{"formula": "AgBiP2S6", "sg": "P2_1, No. 4", "xc": "r²SCAN+rVV10", "total magnetic moment per atom [Bohr magnetons per atom]": 0.0}
{"formula": "CsLa8AlTi3Ta8O40", "sg": "P-1, No. 2", "xc": "DFT-r2SCAN", "total magnetic moment per atom [Bohr magnetons per atom]": 0.0}
{"formula": "Pd3Pb3Bi4", "sg": "I422, No. 97", "xc": "r²SCAN+rVV10", "total magnetic moment per atom [Bohr magnetons per atom]": 0.0}
{"formula": "MgCrO4", "sg": "Pnma, No. 62", "xc": "DFT-r2SCAN", "total magnetic moment per atom [Bohr magnetons per atom]": 0.0}